With HSE06 + SOC, we obtain for n-type carriers in monoclinic Bi1 F1 O4 S1 [C2/m] a Seebeck coefficient (1e+18 cm⁻³ doping, 900 K) of -725 uV/K, a Seebeck coefficient (1e+19 cm⁻³ doping, 900 K) of -527 uV/K, a Seebeck coefficient (1e+20 cm⁻³ doping, 900 K) of -331 uV/K and a Seebeck coefficient (1e+21 cm⁻³ doping, 900 K) of -153 uV/K.

With r2SCAN+rVV10, we obtain for rhombohedral HfNI (hafnium nitride iodide) [R-3m] an rms vibrational amplitude of hafnium along a single axis at T = 0 K of 0.028 angstrom, an rms vibrational amplitude of nitrogen along a single axis at T = 0 K of 0.051 angstrom and an rms vibrational amplitude of iodine along a single axis at T = 0 K of 0.037 angstrom.

With DFT-r2SCAN, we obtain for orthorhombic Al4 Ga1 P5 [Imm2] a C11 of 170 GPa, a C12 of 34.4 GPa, a C13 of 66.1 GPa, a C22 of 170 GPa, a C23 of 66.2 GPa and a C33 of 138 GPa.

With DFT-r2SCAN, we obtain for orthorhombic Cd1 Li2 S4 Sn1 [Pmn2_1] (at T = 300 K) a median group velocity of heat-carrying phonons along the direction of lowest thermal conductivity of 1.4 km s⁻¹ and a median relaxation time τ of the heat carriers in the most thermally resistive direction of 54 ps.

Calculations on n-type carriers in rhombohedral Cs1 S2 Tm1 [R-3m] with r2SCAN + SOC yield a Seebeck coefficient (1e+18 cm⁻³ doping, 600 K) of -599 uV/K, a Seebeck coefficient (1e+19 cm⁻³ doping, 600 K) of -402 uV/K, a Seebeck coefficient (1e+20 cm⁻³ doping, 600 K) of -211 uV/K and a Seebeck coefficient (1e+21 cm⁻³ doping, 600 K) of -69 uV/K.

With r2SCAN and HSE06, we obtain for trigonal Au3 C6 Co1 K1 N6 [P312] a C11 of 33.4 GPa, a C12 of 19.9 GPa, a C13 of 51.9 GPa, a C33 of 149 GPa, a C44 of 25.5 GPa and a C15 of -9.6 GPa.

Calculations on cubic Ba4 Li1 O12 Sb3 [Im-3m] with DFT-r2SCAN yield a static dielectric constant ε0 of 24.6.

With r2SCAN + SOC, we obtain for n-type carriers in h-boron nitride a Seebeck coefficient (1e+18 cm⁻³ doping, 900 K) of -746 uV/K, a Seebeck coefficient (1e+19 cm⁻³ doping, 900 K) of -548 uV/K, a Seebeck coefficient (1e+20 cm⁻³ doping, 900 K) of -351 uV/K and a Seebeck coefficient (1e+21 cm⁻³ doping, 900 K) of -167 uV/K.

With DFT-r2SCAN, we obtain for trigonal Mo1 S6 W2 [P3m1] an ordinary index of refraction no (E ⊥ c) of 3.646 and a nc of 2.208.

With r2SCAN+U, we obtain for orthorhombic Ca1 O4 Ti2 [Cmcm] a dω/dP of the highest-frequency phonon of 4.8 cm-1/GPa, a mode Grüneisen parameter of the highest-frequency phonon of 1.18, a lowest mode Grüneisen parameter γi, excluding modes below 50 cm-1 of 0.74 and a bulk modulus of 176 GPa.

Calculations on monoclinic O22 Si4 Sr4 Ti5 [C2/m] with DFT-r2SCAN yield a frequency of the most intense IR-active phonon of 237 1/cm, an intensity of the strongest IR band of 5783 km/mol, an infrared intensity sum of 43413 km/mol and a wavenumber of the highest-lying longitudinal polar phonon of 1147 1/cm.

Calculations on 15R-SiC [R3m] with DFT-r2SCAN yield a directionally averaged linear thermal expansion coefficient αL at 1000 K of 5.0 ×10⁻⁶ K⁻¹ and a directionally averaged linear thermal expansion coefficient αL at 1300 K of 5.2 ×10⁻⁶ K⁻¹.